{"compound": "non-crystalline In–Ga–Zn oxide with [In]:[Ga]:[Zn] = 3:2:1", "system": "O atom (bonded to 1 In and 2 Ga; 2.78 Å from the defect) at an O vacancy holding two H (charge 0; as two H on metals; the missing O was bonded to 1 In, 1 Ga and 1 Zn; nearest metals Ga at 1.8 Å, Zn at 1.9 Å, In at 2.2 Å, Ga at 3.2 Å and Ga at 3.5 Å)", "method": "LAK on r2SCAN geometries", "remark": "such values missed their lab check; a learned potential made the glass", "quadrupole coupling C_Q of ¹⁷O [MHz]": 5.57}
{"compound": "amorphous In-Zn oxide (In:Zn = 1:5)", "system": "O atom (bonded to 4 Zn; 3.28 Å from the defect) at interstitial H (charge -1; as H on metal; nearest metals Zn at 1.7 Å, In at 1.9 Å, Zn at 2.7 Å, Zn at 2.8 Å and Zn at 3.0 Å)", "method": "r2SCAN", "remark": "not checked against measurements; a learned potential made the glass; usually not the lowest form at this charge; includes a lasting rearrangement of the glass; without the cell's charged background, about 0.2 eV higher per unit of positive charge; with the core hole its sign may differ", "initial-state O 1s binding-energy shift (relative to its element's mean in the defect-free film) [eV]": 0.08, "initial-state O 1s binding-energy shift (relative to the same atom without the defect) [eV]": 0.17}
{"compound": "reaction SiH3Cl* → SiH2Cl* + H* on Co/Si-terminated CoSi(100) precovered with 1.9 (Cp) per nm²", "system": "A = 1.56 nm²", "method": "harmonic transition-state theory on optB88-vdW//rev-vdW-DF2", "remark": "the same calculation in rev-vdW-DF2 missed its lab check on clean surfaces' barriers", "log10 of the backward rate constant in s⁻¹ (300 °C, per site at unit coverages)": 8.6, "log10 of the reaction probability per collision from the gas (300 °C, if the layer doesn't block it)": 0.0}
{"compound": "monoclinic Ga2O3 (β phase, C2/m) with a substitutional Ta density of 9.5×10²⁰/cm³ (2.5% of the Ga lattice sites)", "system": "neutral dopants periodically arranged on Cs sites with 6-fold oxygen coordination, undoped lattice constants from r2SCAN, SOC omitted", "method": "r2SCAN", "remark": "not checked against measurements", "Fermi level above the conduction band edge (undoped host with as many electrons in jellium) [eV]": 1.046}
{"compound": "Si(100)-(2×1):F with one F per dimer Si atom", "system": "one impact of a neutral 25 eV F atom, at normal incidence onto a 0 K slab, aimed 0.1 Å from the highest Si, flight line 0.59 Å from F (1.5 Å above the top) and 0.10 Å from Si (at the top), depth below the top host atom, heights above it negative", "method": "r2SCAN molecular dynamics", "remark": "one trajectory, not a mean", "depth of the projectile (at 24.9 fs) [Å]": -1.46, "depth of the projectile (at 30.9 fs) [Å]": -1.04, "depth of the projectile (at 85 fs) [Å]": -0.08, "depth of the projectile (at 160 fs) [Å]": -1.04, "depth of the projectile (at 329.3 fs) [Å]": -1.37, "depth of the projectile (at 445.1 fs) [Å]": -0.27}
{"compound": "tungsten", "space_group": "Im-3m", "system": "ordered alloy with bismuth at a site fraction x = 1/16 on the tungsten sublattice, W15Bi (Pm-3m), neutral cell, [100] uniaxial tension with lateral and shear stresses relaxed", "method": "PBEsol", "true tensile stress (at 15% tensile strain) [GPa]": 21.0, "true tensile stress (at 16.2% tensile strain) [GPa]": 20.8, "true tensile stress (at 17.5% tensile strain) [GPa]": 20.0}
{"compound": "m-zirconia", "system": "hafnium–lanthanum defect pair (Hf_{Zr}–La_{Zr}), charge 0, spin 1/2, about C1 symmetry, nucleus: Zr with 7 O at 2.04 to 2.25 Å, 3.19 Å from the atom with the most spin", "method": "HSE06", "remark": "a lower, rearranged state exists; the isotropic part lacks core polarization", "axial ⁹¹Zr hyperfine coupling b (A∥ = a + 2b) [MHz]": 0.16}
{"compound": "cobalt interstitial in hydrogenated SiCN glass, 21 at.% hydrogen", "system": "charge state q = 0, lowest-energy site per supercell, averaged over supercells", "method": "r2SCAN+rVV10 on r2SCAN geometries", "remark": "not checked against measurements; the glass is a bond-switching model; the guest binds to a flaw of the glass in some cells; the glass settled further in some cells", "solution energy (against bulk Co) [eV]": 0.79, "solution energy (against a free Co atom) [eV]": -4.11}
{"compound": "tetragonal zirconium silicate", "space_group": "I4_1/amd", "system": "zirconium vacancy defect (Vac_{Zr}), spin state with total moment 2 μB for defect charge +2 and 1 μB for defect charge +1", "method": "DD-r2SCAN", "transition level above valence band (+2/+1) [eV]": 1.52, "transition level below conduction band (+2/+1) [eV]": 6.16}
{"compound": "gaseous AlH2(OtBu)", "system": "name: (tert-butoxo)dihydridoaluminium", "method": "binary-encounter-Bethe (BEB) theory on G0W0 levels//ωB97X-D3(BJ)", "remark": "not checked against measurements", "electron-impact ionization rate coefficient (Maxwellian electrons, kT = 2 eV) [m³/s]": 2.9e-16, "electron-impact ionization rate coefficient (Maxwellian electrons, kT = 3 eV) [m³/s]": 2.8e-15, "electron-impact ionization rate coefficient (Maxwellian electrons, kT = 5 eV) [m³/s]": 2e-14, "electron-impact ionization rate coefficient (Maxwellian electrons, kT = 10 eV) [m³/s]": 1.1e-13}
{"compound": "initially clean TiO2-terminated tetragonal SrTiO3(001) slab with 2.5 HF per square nanometre adsorbed", "system": "cell area 1.21 nm²", "method": "r2SCAN+rVV10", "remark": "a rebuilt layer, which a real surface needn't reach", "mean Bader charge before the modification (surface O bonded to 1 H of the added atoms) [e]": -1.25, "mean Bader charge after the modification (surface O bonded to 1 H of the added atoms) [e]": -1.30, "mean length of the intact back bonds to Sr, Ti before the modification (surface O bonded to 1 H of the added atoms) [Å]": 2.313, "mean length of the intact back bonds to Sr, Ti after the modification (surface O bonded to 1 H of the added atoms) [Å]": 2.616}
{"compound": "Sn at the [1-210](10-13) STGB in hcp Ru (tilt axis [1-210], boundary plane (10-13))", "system": "areal solute density 1/0.67 nm⁻²", "method": "r2SCAN", "remark": "only its sign was checked against measurements; the host has moments that may be an artifact", "Rice-Wang change in the work of separation per solute atom (negative if embrittling) (solute left where the cleavage finds it) [eV]": -2.00, "change in the work of separation per area (solute left where the cleavage finds it) [J/m²]": -0.48}